Within HSE06+D3(BJ), AsFCl2 (Cm) (under 3 GPa) (remark: without LO-TO splitting) is found to have a maximum zone-center phonon frequency (no LO-TO splitting) of 575 1/cm. magnesium selenide (MgSe) (R3m) (+3% strain applied along the [1-100] axis) was studied in PBEsol, where its ε(0) equals 7.4. BaSrInGaAl2 (Imm2) was studied in PBEsol, where its E_form equals -0.38 eV atom⁻¹. Within r²SCAN, In4SnO8 (C2/m) (-2.4% uniaxial strain along [001]) is found to have a strain energy of 2.715 meV atom⁻¹ and a σ_uniaxial (tensile > 0) of -2.500 GPa. Within LDA, BTe (P-3m1) is found to have a lowest optical phonon frequency at Γ (imaginary shown as negative) of 92.19 1/cm. Within evGW0@r2SCAN, NaAg3HfS4 (sodium silver hafnium sulfide) (P-43m) is found to have a theoretical E_gap of 2.56 eV. Within r²SCAN, K2AuBr2Cl2 (Cmmm) (ε_biax = -0.5% in the (001) plane) is found to have a volume per atom of 31.4 Å^3/atom. Within HSE06, Ba4SSe3 (P4/mmm) (on the lattice of Sr4SSe3) (remark: without LO-TO splitting) is found to have a maximum zone-center phonon frequency (no LO-TO splitting) of 235 1/cm. Within rev-vdW-DF2, fergusonite lutetium niobate (C2/c) is found to have a theoretical E_gap of 3.59 eV. KLaHgBr6 (potassium lanthanum mercury bromide) (P312) (under 1 GPa) was studied in LAK, where its volume per atom equals 35.7 Å^3/atom. NbCo2Zn (Fm-3m) (+2.4% biaxial strain in the (001) plane) was studied in PBEsol, where its theoretical E_gap equals 0.00 eV. Within r²SCAN, intermetallic Ti2Al (I4/mmm) is found to have an E_form of -0.31 eV atom⁻¹. Within HSE06, Y2TiIn2 (Immm) is found to have a theoretical E_gap of 0.00 eV. AgAl3As2Te2 (P-4m2) (+0.8% biaxial strain in the (100) plane) was studied in PBEsol+D3(BJ), where its volume per atom equals 25.7 Å^3/atom. Ca2Cu2AsSb (P-6m2) was studied in MACE-MPA-0 (machine-learned potential), where its c44 equals 34.95 GPa, its Poisson's ratio from the Hill-averaged bulk and shear moduli equals 0.247, its speed of sound (longitudinal, polycrystalline) equals 4.494 km/s, its aggregate shear-wave velocity V_S equals 2.607 km/s and its Debye temperature (elastic) equals 307.1 K. Within rVV10, Al4S4TeSe (Cm) (ε_biax = -1.5% in the (100) plane) is found to have a volume per atom of 23.0 Å^3/atom.